{"compound": "NbFe3", "space_group": "P63/mmc", "method": "r2SCAN", "DOS(E_F) [per eV per atom]": 0.98}
{"compound": "V5Si3N", "space_group": "P6_3/mcm", "method": "r2SCAN", "DOS(E_F) [per eV per atom]": 0.65}